Calculated properties

HSE06 predicts that Sc substituting for Mg in wolframite-type MgWO4 [P2/c] (1 in 4) has a theoretical max. energy gap near E<sub>F</sub> of 3.720 eV, a theoretical gap between the highest occupied and lowest unoccupied levels of 1.005 eV, a total spin magnetic moment of the cell of 1 μB and a maximum spin magnetic moment on a single atom of 0.442 μB. Experiment gives undoped MgWO4 (wolframite, P2/c) a band gap of 4.06 eV (direct, optical absorption).
r²SCAN+rVV10 gives the (001) cubic YFeF<sub>6</sub> surface [Fm-3m] (t<sub>film</sub> = 8.2 Å) a maximum spin magnetic moment on a single atom of 4.029 μB.